Computed values

Calculations on chalcopyrite CuGaSe2 [I-42d] (+1% uniaxial strain along [110]) with MACE-MPA-0 (machine-learned potential) yield a softest optical mode frequency at q = 0 (negative if unstable) of 64.12 cm⁻¹.
With DFT (PBE), we obtain for tetragonal S$_5$SbTa [I4mm, no. 107] a softest optical mode frequency at q = 0 (negative if unstable) of 19.77 cm⁻¹.